Simulation summary

With r2SCAN meta-GGA, we obtain for magnesium hafnium niobium nitride (Mg2HfNb3N6) (C2/m, No. 12) an average atomic basin volume of magnesium from Bader analysis of 4.5 Å³, an average atomic basin volume of hafnium from Bader analysis of 10.4 Å³, an average atomic basin volume of niobium from Bader analysis of 11.0 Å³ and an average atomic basin volume of nitrogen from Bader analysis of 12.6 Å³.
With r2SCAN meta-GGA, we obtain for Zr6CoBi2 (P-62m) an average atomic basin volume of zirconium from Bader analysis of 18.6 Å³, an average atomic basin volume of cobalt from Bader analysis of 22.5 Å³ and an average atomic basin volume of bismuth from Bader analysis of 32.1 Å³.
With r2SCAN meta-GGA, we obtain for HHfN (F-43m, No. 216) an average atomic basin volume of hafnium from Bader analysis of 10.7 Å³, an average atomic basin volume of nitrogen from Bader analysis of 13.6 Å³ and an average atomic basin volume of hydrogen from Bader analysis of 6.1 Å³.
With r2SCAN meta-GGA, we obtain for the Ti-Ta-Ru compound TiTa6Ru5 (Cmmm, No. 65) an average atomic basin volume of titanium from Bader analysis of 10.4 Å³, an average atomic basin volume of tantalum from Bader analysis of 14.4 Å³ and an average atomic basin volume of ruthenium from Bader analysis of 18.4 Å³.
Calculations on C10H8Cu3I3N2S (P-1) with r2SCAN+rVV10 yield an average atomic basin volume of nitrogen from Bader analysis of 12.2 Å³, an average atomic basin volume of hydrogen from Bader analysis of 6.2 Å³, an average atomic basin volume of copper from Bader analysis of 14.7 Å³, an average atomic basin volume of carbon from Bader analysis of 10.0 Å³, an average atomic basin volume of sulfur from Bader analysis of 21.6 Å³ and an average atomic basin volume of iodine from Bader analysis of 44.4 Å³.
With r2SCAN meta-GGA, we obtain for the Ti-Ni-Pt compound TiNi4Pt3 (I4/mmm, No. 139) an average atomic basin volume of titanium from Bader analysis of 8.9 Å³, an average atomic basin volume of nickel from Bader analysis of 10.8 Å³ and an average atomic basin volume of platinum from Bader analysis of 16.8 Å³.
Calculations on ytterbium dicarbide (I4/mmm, No. 139) with r2SCAN meta-GGA yield an average atomic basin volume of ytterbium from Bader analysis of 14.1 Å³ and an average atomic basin volume of carbon from Bader analysis of 13.9 Å³.
Calculations on RuIrZn (I4mm) with r2SCAN meta-GGA yield an average atomic basin volume of ruthenium from Bader analysis of 14.3 Å³, an average atomic basin volume of iridium from Bader analysis of 16.0 Å³ and an average atomic basin volume of zinc from Bader analysis of 11.4 Å³.
With r2SCAN+rVV10, we obtain for cesium calcium protactinium sulfide (Cs3Ca2PaS6) (C2/m, No. 12) an average atomic basin volume of cesium from Bader analysis of 35.7 Å³, an average atomic basin volume of calcium from Bader analysis of 13.7 Å³, an average atomic basin volume of protactinium from Bader analysis of 18.8 Å³ and an average atomic basin volume of sulfur from Bader analysis of 33.2 Å³.
Calculations on AsCaSe3 (P1, No. 1) with r2SCAN+rVV10 yield an average atomic basin volume of calcium from Bader analysis of 14.9 Å³, an average atomic basin volume of arsenic from Bader analysis of 21.7 Å³ and an average atomic basin volume of selenium from Bader analysis of 31.6 Å³.
Calculations on the Ta-Ni-Rh compound TaNi8Rh6 (P-1, No. 2) with r2SCAN meta-GGA yield an average atomic basin volume of tantalum from Bader analysis of 11.9 Å³, an average atomic basin volume of nickel from Bader analysis of 10.8 Å³ and an average atomic basin volume of rhodium from Bader analysis of 14.7 Å³.
With r2SCAN meta-GGA, we obtain for the La-Co-Cu compound La3CoCu (P-1, No. 2) an average atomic basin volume of lanthanum from Bader analysis of 29.0 Å³, an average atomic basin volume of cobalt from Bader analysis of 22.5 Å³ and an average atomic basin volume of copper from Bader analysis of 26.6 Å³.